Simulation summary

AgInGeO4 [I-4] by MS-PBEl (remark: doubtful: it includes the strain energy of another functional's geometry) => formation energy -1.16 eV per atom